Relaxed structures from a DFT study of the aqueous cleavage of the Si-Cl bond of Si(SiH3)3-Cl (a cluster model of silicon after a halogen's etch) by water; 1 further explicit water

They can include metastable forms and fragments. Learned potentials proposed many of the starting structures.

The reactants' complex (1 Cl, 13 H, 2 O and 4 Si atoms, singlet), relaxed in B3LYP-D4 in a continuum of water:
20
pbc="F F F"
Si -1.579 0.869 -1.353
Si 0.593 1.112 -0.498
Si 1.926 -0.819 -0.527
Si 0.734 2.356 1.486
Cl 1.562 2.469 -1.886
O -1.258 -3.173 0.158
O -0.739 -0.65 1.143
H -1.889 -0.558 -1.618
H -1.704 1.622 -2.631
H -2.578 1.411 -0.396
H 1.185 -1.958 -1.128
H 3.152 -0.581 -1.334
H 2.339 -1.189 0.851
H 0.272 1.592 2.672
H -0.09 3.586 1.354
H 2.149 2.761 1.698
H -0.671 -3.287 -0.606
H -2.153 -3.232 -0.214
H -0.932 -1.562 0.819
H -0.321 -0.77 2.009

The products' complex (1 Cl, 13 H, 2 O and 4 Si atoms, singlet), relaxed in B3LYP-D4 in a continuum of water:
20
pbc="F F F"
Si 0.271 -0.824 -2.617
Si -0.237 -0.18 -0.415
Si -1.962 1.412 -0.337
Si -0.671 -2.019 0.984
Cl 3.648 -0.287 -0.782
O 1.172 0.638 0.199
O 1.219 1.555 2.532
H 1.138 -2.026 -2.652
H -1.028 -1.145 -3.266
H 0.917 0.296 -3.344
H -2.119 1.919 1.051
H -1.656 2.55 -1.241
H -3.224 0.76 -0.769
H -1.887 -2.718 0.493
H -0.901 -1.555 2.378
H 0.479 -2.958 0.967
H 0.862 0.909 3.165
H 2.142 0.318 -0.128
H 0.64 2.332 2.609
H 1.196 1.022 1.175
